Simulation summary

Compound & Symmetry & Method & Result \\
\hline
AlGaO$_{4}$Zn & Imma, #74 & r2SCAN+rVV10 & modulus of rigidity 98 GPa; Young's modulus (Y) 254 GPa \\
GeScTe$_{4}$ & Cmc2$_{1}$, #36 & r2SCAN0 & average volume per atom 30.9 A^3/atom \\
InNaSe$_{2}$ & R$\bar{3}$m, #166 & r2SCAN+rVV10 & modulus of rigidity 29 GPa; Young's modulus (Y) 71 GPa \\
B$_{2}$Rh$_{3}$Y & P6/mmm, #191 & DFT (r2SCAN) & bulk elastic modulus 225 GPa \\
RhSb$_{2}$Ti$_{5}$(210) surface & I4/mcm, #140 & DFT (r2SCAN) & WF 4.03 eV \\
FeO$_{6}$PdSr$_{2}$ & R$\bar{3}$, #148 & hybrid DFT (HSE06) & calculated E$_{gap}$ 0.00 eV \\
Co$_{4}$Ge$_{6}$Sc & R$\bar{3}$m, #166 & DFT (r2SCAN) & net magnetization 0.00 μ_B/atom \\
ordered MgTe$_{0.25}$S$_{0.75}$ & Pm$\bar{3}$m, #221 & DFT (r2SCAN) & formation energy per atom -1.38 eV/atom \\